Task: estimate the PBEsol + Landauer transport result for F at the (11-22)[1-100] symmetric tilt grain boundary in hcp Ru (substituting for Ru, 1.06 solute atoms per nm²) (remark: the same calculation in r2SCAN missed its lab check on pure metals' clean boundaries; may not be converged).
Answer: excess specific resistance relative to the clean boundary 0.094 fΩ m², specific resistance 0.487 fΩ m², mean electron reflectivity 44.9 % and specific Landauer conductance (per unit area) 0.9215 ×10¹⁵ S/m²